First-principles data

The reaction SiH2Cl2(g) → SiHCl2* + H* (dissociative adsorption) at the two atoms of the upper terrace's last dimer (bare Si and bare Si) on clean Si(001)-(2×1) surface with rebonded SB step edges (in-plane supercell area 4.73 nm²) was studied in transition-state theory on HSE06-D3(BJ)//r2SCAN+rVV10 (remark: r2SCAN+rVV10 missed its lab check on barriers; the steps were kept buckled, though a level form with spins is lower in some methods), where its log10 of the rate constant of crossing the barrier in s⁻¹ (from the adsorbed state, 800 °C) equals 10.0 and its log10 of the rate constant of crossing the barrier in s⁻¹ (from the adsorbed state, 1000 °C) equals 10.3.
Within r²SCAN, the twin boundary in MoP (WC-type, twin plane (41-51)) (remark: not checked against measurements) is found to have a grain boundary energy of 1.917 J/m² and an excess volume per area of 0.19 Å.
Within harmonic transition-state theory on r2SCAN+rVV10//rev-vdW-DF2, the reaction Ru(MeCp)* + H* → Ru* + MeCpH* on Ru(0001) (MeCpH: 1-methylcyclopentadiene) (remark: the same calculation in rev-vdW-DF2 missed its lab check on barriers; the path may rise further; only an estimate, as no saddle converged) is found to have a log10 of the forward rate constant in s⁻¹ (200 °C, per site at unit coverages) of -4.1, a log10 of the forward rate constant in s⁻¹ (300 °C, per site at unit coverages) of -1.5, a log10 of the forward rate constant in s⁻¹ (400 °C, per site at unit coverages) of 0.2 and a log10 of the backward rate constant in s⁻¹ (300 °C, per site at unit coverages) of 6.7.
Within DD-PBE0, chlorine incorporated in place of oxygen in an amorphous InGaZnO4 network quenched at 3 kelvin per picosecond (O site, originally CN = 3 with r(O–Ga) = 1.89, 1.89, 1.92 Å) (remark: a learned potential made the glass; not checked against measurements; one site in one model; includes a lasting rearrangement of the glass) is found to have a transition level below conduction band (+1/-1) of -0.40 eV.
Within optB88-vdW//r2SCAN+rVV10, WCl5 adsorbed on a full inhibitor layer of aniline (bound by aniline → C6H6N* + ½ H2; 4.5 per nm²) on clean TiN(100) surface (in-plane cell area 1.78 nm²) (remark: not checked against measurements; its electronic state is in doubt; the adsorbed precursor is ionized, so this holds only at about one per cell) is found to have a molecular adsorption energy (negative if bound) of -0.88 eV.
gaseous RuCpCl⁻ (doublet, anion of: chloro(cyclopentadienyl)ruthenium) was studied in B2GP-PLYP-D3(BJ)//ωB97X-D3(BJ) (remark: a ground state's spin is unsure), where its electronic energy of the quartet relative to the doublet equals 0.32 eV.
The reaction O-H* + O-HfCl3* → (O)2HfCl2* + HCl (later ligand exchange; following O-H* + HfCl4 → O-HfCl3* + HCl; the grafted Hf is bonded to two O and one OH of the surface) on m-HfO2(-111) surface with mixed hydroxylation, 2.3 bridging and 2.3 terminal OH per nm² (in-plane supercell area 1.31 nm²) was studied in r2SCAN+rVV10 (remark: not checked against measurements), where its reaction energy (to the separated products) equals 2.13 eV, its reaction energy (to the adsorbed products, before desorption) equals 1.53 eV and its desorption energy of the gaseous product equals 0.60 eV.
Within transition-state theory on HSE06-D3(BJ)//r2SCAN+rVV10, the reaction O-H* + Hf(NMe2)4 → O-Hf(NMe2)3* + HNMe2 (Hf(NMe2)4 = tetrakis(dimethylamido)hafnium) at a full inhibitor layer of acetic acid (bound by AcOH + OH* → C2H3O2* + H2O; 5.4 per nm²) on a-Al2O3 with an OH site density of 7.2 sites/nm² (lateral cell area 1.11 nm², under 10 Pa of gas) (remark: not checked against measurements; one patch of a glass that a learned potential made; the reference layer relaxed to a lower form; the slab has a lower form; with estimated vibrations) is found to have a Arrhenius activation energy of the reaction from the adsorbed state (250 °C) of 2.22 eV, a log10 of the rate constant of the reaction from the adsorbed state in s⁻¹ (250 °C) of -8.2 and a log10 of the reaction probability per collision (250 °C) of -22.8.
a Si vacancy near the interface of SiO2 on the polar faces of 4H-SiC (0.7 Å into the 4H-SiC from interface 1, the Si face, (0001), of 4H-SiC against SiO2, at a site bonded to 3 C + 1 O) was studied in HSE06 (remark: one site in one model; the defect moves or rebonds away from this site; includes a wider rearrangement of the stack; its rebonding leaves an atom further out short of a bond; a broken-symmetry spin state; this method missed its lab check), where its effective correlation energy U (charge 0) equals 0.29 eV.
Within DD-PBE0, interstitial H in non-crystalline In-Zn oxide of metal ratio In:Zn = 2:1 (168-atom supercell, sample 8) (remark: a learned potential made the glass; not checked against measurements; corrected for the glass's own relaxation) is found to have a transition level below conduction band (+1/-1, between each charge's most stable site, counting only the hydride at -1) of -1.05 eV and a transition level below conduction band (+1/-1, between each charge's most stable site) of -0.72 eV.
Within r2SCAN+rVV10, t-phase Hf0.5Zr0.5O2 (space group P42/nmc) with 6.25 cation% Ge (epitaxially strained to the (111) plane of the polar phase at 0% biaxial strain, in its own lowest-energy orientation, single Hf15Zr15Ge2O64 SQS) (remark: this method missed its lab check) is found to have an energy relative to the polar Pca21 film of 5.1 meV per formula unit.
Within r2SCAN+rVV10, polar orthorhombic (Pca21) HfO2 with Si on 6.25% of the cation sites ((111) growth plane, +1% biaxial strain, disorder represented by a single quasi-random Hf30Si2O64 supercell) is found to have an effective coordination number of Si of 5.2, a mean bond length of Si of 1.799 Å, an effective coordination number of Hf of 6.3, a mean bond length of Hf of 2.116 Å, an effective coordination number of O of 3.1 and a mean bond length of O of 2.081 Å.
Within RPBE, interstitial O at the coincidence interface of tetragonal MoSi2(110) with bcc Ta(110) (one solute atom per 1.06 nm², matched at 3:7 surface cells, rotated by 24.7°, Ta strained by 1.4% and -3.1%) (remark: the same calculation in r2SCAN missed its lab check; an idealized interface, with no sites tried inside the Ta; the conductor would break within itself first) is found to have a Rice-Wang change in the work of separation per solute atom (negative if embrittling) (solute on the Ta fracture surface) of -1.44 eV.
The reaction CH3* + H* → CH4(g) (recombinative desorption) at the two atoms of one dimer (Ge-CH3 and Ge-H) on otherwise H-covered Si(001)-2×1 (2.36 nm² cell) was studied in transition-state theory on ωB97M-V//r2SCAN+rVV10 (remark: r2SCAN+rVV10 missed its lab check on barriers), where its log10 of the rate constant of crossing the barrier in s⁻¹ (400 °C) equals -7.0, its log10 of the rate constant of crossing the barrier in s⁻¹ (600 °C) equals -2.3, its log10 of the rate constant of crossing the barrier in s⁻¹ (800 °C) equals 0.7 and its log10 of the rate constant of crossing the barrier in s⁻¹ (1000 °C) equals 2.7.
molybdenum (Im-3m) (relaxed [111] tensile loading at a fixed hydrostatic pressure of 8 GPa, with the pressurized crystal as the stress and strain reference) was studied in r²SCAN (remark: not checked against measurements), where its ideal tensile strength (first peak of the true stress) equals 35.5 GPa and its engineering tensile strain at the peak stress equals 25 %.
A substitutional Hf impurity at the Ba site (HfBa) in rhombohedral barium titanate was studied in DD-RSH-CAM (remark: this charge state isn't settled), where its distance from the Hf atom to its nearest neighbour, O (charge +2) equals 2.01 Å, its displacement of the Hf atom from the lattice site (charge +2) equals 0.90 Å, its distance from the Hf atom to its nearest neighbour, O (charge +1) equals 1.99 Å and its displacement of the Hf atom from the lattice site (charge +1) equals 0.89 Å.